Calculated properties

At the PET-OMat-S (machine-learned potential) level, Ga₂Al₂Co₃Mn (space group P4/mmm) (4:4 superlattice) shows an elastic constant C44 of 113.1 GPa, a Poisson's ratio (Hill average) of 0.294, a longitudinal speed of sound in a polycrystal of 5.948 km/s, a transverse speed of sound in a polycrystal of 3.211 km/s and an elastic Debye temperature of 464.2 K.
At the DFT-PBEsol level, α-cristobalite GeO2 (space group P41212) shows a hole mass (harmonic mean over directions) of 2.705 m_e.
According to HISS+SOC, a two-dimensional structure of Co₂AsTe₂ (remark: doubtful) has a work function of 5.27 eV.
At the MACE-MPA-0 (machine-learned potential) level, SrBaSe₄Te₂ (space group P4̄) (1:1 superlattice) shows a bulk modulus of 29 GPa.
According to DFT-HSE06, Pt₃Ni₃Cu₂Rh₂Ta₂ (space group R3m) (1:1 superlattice) has a volume of 13.9 Å³ per atom.
According to PET-OMat-S (machine-learned potential), SnGaCuAuLa (space group P4/nmm) (1:1 superlattice) has a shear modulus (Hill average) of 29.53 GPa, a Young's modulus (Hill average) of 78.69 GPa, an elastic constant C11 of 110.9 GPa, an elastic constant C12 of 45.64 GPa, an elastic constant C13 of 71.31 GPa and an elastic constant C33 of 112.7 GPa.
According to DFT-PBEsol, CuPN2 (space group I-42d) has a hole mass (harmonic mean over directions) of 1.742 m_e.
According to RPA@r²SCAN, BiAlCsH (space group P3m1) has an energy of formation of -0.39 eV per atom.
At the SevenNet-0 (machine-learned potential) level, Co4CuAg (space group P4/nmm) (2 + 2 superlattice) (remark: doubtful: it relaxed to a cell whose proportions differ from the given one's by over 8%) shows a shear modulus (Hill average) of 57.71 GPa, a Young's modulus (Hill average) of 154.4 GPa, a Poisson's ratio (Hill average) of 0.338, a longitudinal speed of sound in a polycrystal of 5.017 km/s, a transverse speed of sound in a polycrystal of 2.485 km/s and an elastic Debye temperature of 362.1 K.
At the DFT-PBEsol level, Co₂Mn (space group Fmmm) shows a volume of 10.7 Å³ per atom.
At the MS-B86bl level, GaIr₂Mo (space group P4/mmm) (remark: doubtful: it includes the strain energy of another functional's geometry) shows an energy of formation of -0.40 eV per atom.
According to rev-vdW-DF2, NbS2 (space group P63mc) has a density of states within about 0.4 eV of the Fermi level of 0.519 states/eV per atom.